Calculated properties

When Ga3Al5N7As [R3m, rhombohedral] is calculated with LDA (remark: doubtful: it includes the strain energy of another functional's geometry), the E_form is -1.21 eV/atom. When Ag2CaCl4 [C2/m] is calculated with GFN1-xTB (tight binding) (remark: doubtful: it relaxed to a cell whose proportions differ from the given one's by over 8%), the cell volume per atom is 23.4 Å^3/atom.